Simulation summary

With r2SCAN shifted to the HSE06 gap, we obtain for triclinic Sn5O2(PO4)2 in P-1 an onset of direct absorption at 1 per μm of 3.82 eV, a calculated onset above band gap of 0.28 eV, an onset of direct absorption at 10 per μm of 4.11 eV, a direct absorption at 589 nm of 0.00 per μm and an efficiency of an ideal solar cell 0.5 μm thick by direct absorption of 0.4 %.